{"compound": "Si(100)-(2×1), with one NH2 and one H on each dimer, and every NH2 on the same side of the row", "system": "band of the rock of NH2 bonded to Si (4 modes per cell), 1.2 nm² cell", "method": "rev-vdW-DF2", "remark": "not checked against measurements", "infrared intensity (per cell, field normal to the surface) [km/mol]": 0.9}